Calculated properties

normal spinel Mg2TiO4 (space group Fd-3m), interstitial Ti by r²SCAN with HSE06 band edges (remark: further charges may be stable) -> unpaired electrons (charge +4) 0.00, unpaired electrons (charge +3) 1, unpaired electrons (charge +2) 0.00, unpaired electrons (charge +1) 1, unpaired electrons (charge -1) 1